MgGa3SnP5 (C2221) | r²SCAN | modulus of rigidity: 43 GPa | elastic modulus (E): 109 GPa
Nd8(CN2)3N6 (P21/m) | HSE06 | density ρ: 5.76 g/cm³ | energy relative to competing phases: 42 meV per atom
VW8In (I4/mmm) | r²SCAN | magnetization M: 0.00 Bohr magnetons per atom
PbHg6In8Te20 (I-4) | r2SCAN+rVV10 | modulus of rigidity: 14 GPa | elastic modulus (E): 36 GPa
MgNi4O8 (R-3m) | r2SCAN+U+rVV10, without spin-orbit coupling, averaged at 300 K, over all directions | average hole effective mass: 2.42 m₀
Li2BaSnS4 (I-42m) | HSE06 | computed min. direct gap: 3.58 eV | computed electronic band gap Eg with SOC included: 3.58 eV; vs experiment: band gap = 3.07 eV (tetragonal)
Ac2GaN3 (P21/c) | HSE06 | computed min. direct gap: 2.52 eV | computed electronic band gap Eg with SOC included: 2.41 eV
ordered Hg0.5Zn0.5GeP2 (I-4) | HSE06 | computed min. direct gap: 1.77 eV
HgCd2Se2S (Cmc21) | r²SCAN | r2SCAN electronic dielectric constant: 7.28
CoVO4 (Imma) | r2SCAN+U | K0: 192 GPa
KPb5ScO12 (Cm) | r2SCAN+rVV10 | modulus of rigidity: 27 GPa | elastic modulus (E): 71 GPa
CaHf2N3 (Immm) | r²SCAN | volume: 12.3 Å³ per atom